First-principles data

PBEsol (partly with r2SCAN force constants) + T-matrix predicts that V_As in AsIn (charge state +3) (remark: not checked against measurements; the defect's scattering is probably a little low; a charged defect's resonance can depend on the cell's size; the host's gap nearly or wholly closes in this functional; a lower structure may have been missed; this charge state may not be the stable one) has a ν<sub>res</sub>, lowest resonant scattering frequency of phonons, sharp or broad, from phase shifts of 1.4 THz. HSE06 (partly with r2SCAN force constants) + T-matrix predicts that interstitial F in wurtzite BeO [P63mc] (charge -1) (remark: not checked against measurements; the defect's scattering is probably a little low; a charged defect's resonance can depend on the cell's size) has a ν<sub>res</sub>, lowest resonant scattering frequency of phonons, sharp or broad, from phase shifts of 7.1 THz. r2SCAN + T-matrix predicts that substitutional Pt on the C site (Pt<sub>C</sub>) in 3C-CSi [F-43m, no. 216] (electrically neutral) (remark: not checked against measurements) has a ν<sub>res</sub>, lowest resonant scattering frequency of phonons, sharp or broad, from phase shifts of 3.1 THz. PBEsol (partly with r2SCAN force constants) + T-matrix gives Ge on Zr's site in monoclinic ZrO2 [P21/c] (neutral) (remark: not checked against measurements; the host's anharmonic force constants fit less well than usual) a ν<sub>res</sub>, lowest resonant scattering frequency of phonons, sharp or broad, from phase shifts of 6.6 THz. PBEsol (partly with r2SCAN force constants) + T-matrix gives interstitial Si in zinc-blende BP [F-43m] (charge +2) (remark: not checked against measurements; from a small supercell, whose images affect the defect strongly; the force constants are rough) a ν<sub>res</sub>, lowest resonant scattering frequency of phonons, sharp or broad, from phase shifts of 5.9 THz. PBEsol (partly with r2SCAN force constants) + T-matrix predicts that substitutional Se on the O site (Se<sub>O</sub>) in α-Al<sub>2</sub>O<sub>3</sub> [R-3c, no. 167] (electrically neutral) (remark: not checked against measurements) has a ν<sub>res</sub>, lowest resonant scattering frequency of phonons, sharp or broad, from phase shifts of 3.8 THz. HSE06 (partly with r2SCAN force constants) + T-matrix predicts that substitutional Sb (Sb<sub>C</sub>) in cubic diamond (C) (charge-neutral, 1 unpaired spin) (remark: not checked against measurements; leaves out scattering by the defect's spin or reorientation; rough, as its electronic state depends on the k-points; the force constants are rough) has a ν<sub>res</sub>, lowest resonant scattering frequency of phonons, sharp or broad, from phase shifts of 5.5 THz. HSE06 (partly with r2SCAN force constants) + T-matrix gives substitutional H on the N site (H<sub>N</sub>) in AlN (charge state +2) (remark: not checked against measurements; the defect's scattering is probably a little low; a charged defect's resonance can depend on the cell's size) a ν<sub>res</sub>, lowest resonant scattering frequency of phonons, sharp or broad, from phase shifts of 4.2 THz.